Within SevenNet-0+D3(BJ) (machine-learned potential), MnHgSe2 (space group Cm) (+2% uniaxial strain along [001]) is found to have a strain energy of 0.912 meV/atom and an axial stress under uniaxial loading (tensile positive) of 0.559 GPa.
Ga6AsSb5 (space group No. 8) (-0.5% isotropic strain within the (001) plane) was studied in r2SCAN meta-GGA, where its strain energy equals 0.608 meV/atom and its mean in-plane stress (negative in compression) equals -0.633 GPa.
PtNiSi2 (space group No. 99) (ε_[100] = +1%, uniaxial) was studied in PET-OMat-S (machine-learned potential), where its strain energy equals 0.161 meV/atom and its axial stress under uniaxial loading (tensile positive) equals 0.426 GPa.
Sn3Ge3N8 (space group No. 166) ((0001) biaxial strain, ε∥ = +2.25%, ε⊥ = 0) was studied in GGA-PBEsol, where its strain energy equals 16.77 meV/atom and its mean in-plane stress (negative in compression) equals 10.08 GPa.
Within PET-OMAD-S (machine-learned potential), Au2In3Sb (space group No. 160) (-2.25% isotropic strain within the (0001) plane) is found to have a strain energy of 4.999 meV/atom and a mean in-plane stress (negative in compression) of -1.560 GPa.
Within PBE+D3(BJ), HfSSe (space group P3m1) (+3% biaxial strain in the (0001) plane) is found to have a strain energy of 17.33 meV/atom and a mean in-plane stress (negative in compression) of 4.140 GPa.
Within rigid-ion Morse (force field), cubic barium zirconate (space group No. 221) (ε_[111] = +1%, uniaxial) is found to have a strain energy of 0.986 meV/atom and an axial stress under uniaxial loading (tensile positive) of 2.143 GPa.
sodium manganese dioxide (NaMnO2) (space group No. 2) (ε_[001] = -0.5%, uniaxial) was studied in HSE03 (remark: doubtful: it includes the strain energy of another functional's geometry), where its strain energy equals -0.253 meV/atom.
Within Tersoff (force field), Ge3Si (space group No. 156) (ε_[1-100] = +1.2%, uniaxial) is found to have a strain energy of 1.415 meV/atom and an axial stress under uniaxial loading (tensile positive) of 1.721 GPa.
PbSnSeTe (space group P4/mmm) (+2% uniaxial strain along [110]) was studied in GGA-PBEsol, where its strain energy equals 4.527 meV/atom and its axial stress under uniaxial loading (tensile positive) equals 2.339 GPa.
Within GGA-PBE, zinc selenide (ZnSe) (+1% isotropic strain within the (111) plane) is found to have a strain energy of 1.526 meV/atom and a mean in-plane stress (negative in compression) of 1.141 GPa.
Within EAM (force field), Ti6Co3Al7 (space group No. 25) (+2.4% shear deformation between [100] and [010]) is found to have a strain energy of 1.611 meV/atom and a shear stress τ of 1.344 GPa.
WMoN2 (space group No. 9) (-1% isotropic strain within the (001) plane) was studied in SevenNet-0 (machine-learned potential), where its strain energy equals 4.481 meV/atom and its mean in-plane stress (negative in compression) equals -7.070 GPa.
Within r2SCAN meta-GGA, NaCrSe2 (space group No. 166) ((0001) biaxial strain, ε∥ = +3%, ε⊥ = 0) (remark: doubtful) is found to have a strain energy of 15.79 meV/atom.
Within PET-MAD-S 1.6+D3(BJ) (machine-learned potential), cadmium metastannate (CdSnO3) (space group No. 155) (uniaxially strained by +2.25% along [1-100], zero transverse strain) is found to have a strain energy of 5.056 meV/atom and an axial stress under uniaxial loading (tensile positive) of 5.514 GPa.
Within GGA-PBEsol, MgCd2ZnO4 (space group No. 156) (-2.4% isotropic strain within the (10-10) plane) is found to have a strain energy of 7.078 meV/atom and a mean in-plane stress (negative in compression) of -3.168 GPa.
Within GGA-PBE, cesium chloride (CsCl) (space group No. 221) (-4.5% isotropic strain within the (110) plane) is found to have a strain energy of 16.17 meV/atom and a mean in-plane stress (negative in compression) of -1.676 GPa.
Within GGA-PBEsol, GeSi2O6 (space group No. 5) (ε_[001] = +1.6%, uniaxial) is found to have a strain energy of 0.842 meV/atom and an axial stress under uniaxial loading (tensile positive) of 1.448 GPa.
orthorhombic nickel germanide (space group No. 62) ((010) biaxial strain, ε∥ = +1.6%, ε⊥ = 0) was studied in GGA-PBE (remark: doubtful), where its strain energy equals 6.125 meV/atom.
InGaN2 (space group No. 156) (ε_[11-20] = -2%, uniaxial) was studied in PBE+D3, where its strain energy equals 3.234 meV/atom and its axial stress under uniaxial loading (tensile positive) equals -3.698 GPa.
Within rigid-ion Morse (force field), lithium metasilicate (Li2SiO3) (space group No. 36) (-2.4% isotropic strain within the (001) plane) is found to have a strain energy of 6.417 meV/atom and a mean in-plane stress (negative in compression) of -4.494 GPa.
Within GGA-PBE, Ag3Cu3Sn2 (space group No. 6) (ε_[001] = +1%, uniaxial) (remark: doubtful) is found to have a strain energy of 0.336 meV/atom.
Within GGA-PBEsol, GeSi2 (space group Cm) (+2% uniaxial strain along [010]) is found to have a strain energy of 3.768 meV/atom and an axial stress under uniaxial loading (tensile positive) of 2.858 GPa.
Within EAM (force field), FeCo2Ni (space group No. 65) ((001) biaxial strain, ε∥ = -1.5%, ε⊥ = 0) is found to have a strain energy of 6.026 meV/atom and a mean in-plane stress (negative in compression) of -6.233 GPa.
high tridymite (silica) (ε_[1-100] = -3%, uniaxial) was studied in GGA-PBEsol, where its strain energy equals 7.106 meV/atom and its axial stress under uniaxial loading (tensile positive) equals -4.367 GPa.
Within MACE-MPA-0 (machine-learned potential), YSc4In3N8 (space group No. 6) ((001) biaxial strain, ε∥ = +2%, ε⊥ = 0) is found to have a strain energy of 12.47 meV/atom and a mean in-plane stress (negative in compression) of 7.637 GPa.
Sr5Si3 (space group I4/mcm) (+1.5% biaxial strain in the (001) plane, other dimensions held) was studied in GGA-PBEsol, where its strain energy equals 3.069 meV/atom and its mean in-plane stress (negative in compression) equals 1.213 GPa.
Within MACE-MPA-0 (machine-learned potential), TaTiN2 (space group No. 174) (-1.5% isotropic strain within the (0001) plane) is found to have a strain energy of 8.546 meV/atom and a mean in-plane stress (negative in compression) of -8.686 GPa.
Within LAK, Ba2TiSnO6 (space group No. 123) (ε_[110] = +4.5%, uniaxial) is found to have a strain energy of 21.17 meV/atom and an axial stress under uniaxial loading (tensile positive) of 11.13 GPa.
Within PET-MAD-S 1.6 (machine-learned potential), a freestanding sheet of TaAsCl (uniaxial strain εxx = +0.8%, x ∥ shortest lattice vector) is found to have a strain energy of 0.311 meV/atom and a 2D uniaxial stress σ (positive in tension) of 0.375 N/m.
Within PET-OMAD-S (machine-learned potential), SrCa2F6 (space group No. 139) (uniaxially strained by +3% along [100], zero transverse strain) is found to have a strain energy of 4.857 meV/atom and an axial stress under uniaxial loading (tensile positive) of 3.554 GPa.
Within PET-OMat-S (machine-learned potential), ReO3-type tungsten trioxide (+0.8% isotropic strain within the (001) plane) is found to have a strain energy of 3.457 meV/atom and a mean in-plane stress (negative in compression) of 4.738 GPa.